Calculated properties

monoclinic RbCaScS₃ (P2₁/m); HSE06 hybrid DFT; theoretical smallest valence-to-conduction band separation at the same k-point 2.89 eV
monoclinic Sc₂IrO₅ (C2/c); r2SCAN meta-GGA; theoretical smallest valence-to-conduction band separation at the same k-point 0.35 eV